First-principles data

polar orthorhombic (Pca21) HfO2 with Y on 6.25% of the cation sites, Gd on 6.25% of the cation sites and compensating vacancies on 3.12% of the O sites, stress-free, one quasi-random Hf28Y2Gd2O62 cell, single domain, axis 1 the long one and 3 along the polarization as counted from fluorite | r²SCAN (remark: not checked against measurements) | piezoelectric constant d33 -0.9 pm/V | piezoelectric constant d31 -1.0 pm/V | piezoelectric constant d32 -2.2 pm/V | piezoelectric constant d15 0.4 pm/V | piezoelectric constant d24 7.8 pm/V | piezoelectric constant d33,f of a clamped film (along c) -1.99 pm/V
wz-ZnO with a cation-site Mg concentration of 75%, zero pressure, one Mg36Zn12O48 SQS, single-domain state | DFT-LDA (remark: the same calculation in r2SCAN+rVV10 missed its lab check) | piezoelectric constant d33 27.5 pm/V | piezoelectric constant d31 -11.3 pm/V | piezoelectric constant d15 -8.5 pm/V | piezoelectric constant d33,f of a clamped film (along c) 11.64 pm/V
(Be, Ge)-codoped w-AlN with Be on 4.17% and Ge on 4.17% of cation sites, zero pressure, one Al44Be2Ge2N48 SQS, single-domain state | DFT-LDA (remark: the same calculation in r2SCAN+rVV10 missed its lab check) | piezoelectric constant d33 5.7 pm/V | piezoelectric constant d31 -2.4 pm/V | piezoelectric constant d15 -2.9 pm/V | piezoelectric constant d33,f of a clamped film (along c) 4.28 pm/V
wurtzite GaN:Ge with 18.8% cation-site substitution and 6.25% of cation sites vacant for charge compensation, zero pressure, one Ga36Ge9N48 SQS, single-domain state | DFT-LDA (remark: the same calculation in r2SCAN+rVV10 missed its lab check) | piezoelectric constant d33 3.1 pm/V | piezoelectric constant d31 -1.6 pm/V | piezoelectric constant d15 -3.6 pm/V | piezoelectric constant d33,f of a clamped film (along c) 2.29 pm/V
wurtzite GaN with Sr on 4.17% of the cation sites and Si on 4.17% of the cation sites, stress-free, one quasi-random Ga44Sr2Si2N48 cell, single domain | HSE (remark: the same calculation in r2SCAN+rVV10 missed its lab check) | piezoelectric constant d33 2.8 pm/V | piezoelectric constant d31 -1.4 pm/V | piezoelectric constant d15 -3.4 pm/V | piezoelectric constant d33,f of a clamped film (along c) 2.02 pm/V
(Ca, V)-codoped w-AlN with Ca on 33.3% and V on 16.7% of cation sites, zero pressure, one Al24Ca16V8N48 SQS, single-domain state | DFT-LDA (remark: the same calculation in r2SCAN+rVV10 missed its lab check) | piezoelectric constant d33 13.2 pm/V | piezoelectric constant d31 -8.1 pm/V | piezoelectric constant d15 -12.9 pm/V | piezoelectric constant d33,f of a clamped film (along c) 5.02 pm/V
wurtzite Al0.67Sc0.33N:Ti with 12.5% cation-site substitution and 4.17% of cation sites vacant for charge compensation, zero pressure, one Al24Sc16Ti6N48 SQS, single-domain state | r²SCAN (remark: the same calculation in r2SCAN+rVV10 missed its lab check) | piezoelectric constant d33 54.6 pm/V | piezoelectric constant d31 -18.1 pm/V | piezoelectric constant d15 -0.9 pm/V | piezoelectric constant d33,f of a clamped film (along c) 22.88 pm/V
polar o-phase (Pca21) Hf0.75Zr0.25O2 containing uncompensated O vacancies at a site concentration of 1.56%, fully relaxed, one Hf24Zr8O63 special quasirandom structure (SQS), single-domain, x_1 along the long axis and x_3 along P, with P referenced to fluorite | r²SCAN (remark: not checked against measurements) | piezoelectric constant d33 -2.3 pm/V | piezoelectric constant d31 -3.3 pm/V | piezoelectric constant d32 -1.9 pm/V | piezoelectric constant d15 -3.0 pm/V | piezoelectric constant d24 7.0 pm/V | piezoelectric constant d33,f of a clamped film (along c) -3.81 pm/V
ZrO2 (polar orthorhombic, No. 29) doped with Gd and Nb on 3.12% and 3.12% of the cation sites respectively, fully relaxed, one Zr30GdNbO64 special quasirandom structure (SQS), single-domain, x_1 along the long axis and x_3 along P, with P referenced to fluorite | r2SCAN+rVV10 (remark: not checked against measurements) | piezoelectric constant d33 -2.8 pm/V | piezoelectric constant d31 -3.1 pm/V | piezoelectric constant d32 -3.1 pm/V | piezoelectric constant d15 -3.1 pm/V | piezoelectric constant d24 8.9 pm/V | piezoelectric constant d33,f of a clamped film (along c) -4.78 pm/V
HfO2:Sr (Pca2₁, 3.12% cation-site substitution, 1.56% of O sites vacant for charge balance), fully relaxed, one Hf31SrO63 special quasirandom structure (SQS), single-domain, x_1 along the long axis and x_3 along P, with P referenced to fluorite | GGA-PBEsol (remark: not checked against measurements) | piezoelectric constant d33 -2.0 pm/V | piezoelectric constant d31 -2.3 pm/V | piezoelectric constant d32 -2.4 pm/V | piezoelectric constant d15 -2.8 pm/V | piezoelectric constant d24 6.8 pm/V | piezoelectric constant d33,f of a clamped film (along c) -3.55 pm/V
Si/C co-substituted wurtzite Al0.75Sc0.25N (4.17% of cation sites Si, 4.17% of anion sites C), zero pressure, one Al34Sc12Si2C2N46 SQS, single-domain state | r²SCAN (remark: the same calculation in r2SCAN+rVV10 missed its lab check) | piezoelectric constant d33 15.2 pm/V | piezoelectric constant d31 -5.5 pm/V | piezoelectric constant d15 -2.2 pm/V | piezoelectric constant d33,f of a clamped film (along c) 9.52 pm/V
ZrO2 (polar orthorhombic, No. 29) doped with Y and Mo on 12.5% and 6.25% of the cation sites respectively, fully relaxed, one Zr26Y4Mo2O64 special quasirandom structure (SQS), single-domain, x_1 along the long axis and x_3 along P, with P referenced to fluorite | DFT-LDA (remark: not checked against measurements; uncertain, as one strain is very soft) | piezoelectric constant d33 -4.2 pm/V | piezoelectric constant d31 -2.0 pm/V | piezoelectric constant d32 -3.1 pm/V | piezoelectric constant d15 -2.8 pm/V | piezoelectric constant d24 10.4 pm/V